- LaRhNiSnAs (space group P4/nmm), neutral B interstitial, 30-atom cell: DFT-PBEsol N(E) within ~0.4 eV of E_F 0.586 states/eV per atom
- Hg2Zn3Te5 (space group Cm), (010)-oriented surface, slab thickness = 6.6 Å: DFT-r2SCAN surface energy γ 0.3 J/m^2
- B2 MnPd, Mn-site Cu (Cu_{Mn}), site fraction 1/16: DFT-PBEsol N(E) within ~0.4 eV of E_F 0.618 states/eV per atom, spin polarization ratio near the Fermi energy -3.54 %, cell spin magnetic moment 4.736 Bohr magnetons, largest local spin magnetic moment μ_spin 3.866 Bohr magnetons
- Ti6ZnAs2 (space group P31m), neutral Ti antisite on the Zn site (Ti_{Zn}), 54-atom simulation cell, with respect to the elemental phases: DFT-PBEsol formation energy E_f 1.1 eV
- AgNi2GaF8 (space group Cmmm), (100)-oriented surface, slab thickness = 10.0 Å: r²SCAN+rVV10 magnetic moment per atom 0.3 μB/atom
- IrInO4 (space group P2/c): DFT-PBEsol N(E) within ~0.4 eV of E_F 0.711 states/eV per atom, shear modulus (VRH average) 66.68 GPa, VRH Young's modulus 177.5 GPa, isotropic Poisson ratio (VRH) 0.331, longitudinal sound velocity v_l (polycrystalline) 5.487 km s⁻¹, transverse wave speed c_T in a polycrystalline solid 2.757 km s⁻¹
- UOs2 (space group P63/mmc): r²SCAN+rVV10 ΔE_f -0.1 eV per atom
- VPd3 (space group P63/mmc), (0001)-oriented surface, slab thickness = 8.8 Å: PBEsol+DMFT maximum dynamically screened moment of a d shell in the paramagnetic state 2.222 Bohr magnetons, largest instantaneous d-shell magnetic moment 2.743 Bohr magnetons